{"compound": "tetragonal Ca2CrO4", "space_group": "I4/mmm", "system": "+1.5% (001) biaxial strain", "method": "PBE", "total magnetic moment per atom [μ_B/atom]": 0.29}